1. As substituting for Si at the coincidence interface of Si-terminated NiSi2(111) with O-terminated α-quartz SiO2(0001), substituting for Si 2.0 Å from the interface plane, one solute atom per 0.88 nm², matched at 7:4 surface cells, rotated by 19.1°, SiO2 strained by 2.4% and 2.4%: DFT-r2SCAN (remark: not checked against measurements; an idealized interface, with no sites tried inside the SiO2; the partner has distorted) segregation energy E_seg (zero: solute substituting in bulk NiSi2, negative: bound) -0.96 eV